Ba6Bi3O2 in I4/mmm | r2SCAN+rVV10 | Ba 5p orbital occupancy per atom: 5.9 | occupied Ba 5p band centre relative to EF: -12.86 eV | Bi 6s orbital occupancy per atom: 1.8 | occupied Bi 6s band centre relative to EF: -9.26 eV | Bi 6p orbital occupancy per atom: 4.7 | occupied Bi 6p band centre relative to EF: -0.64 eV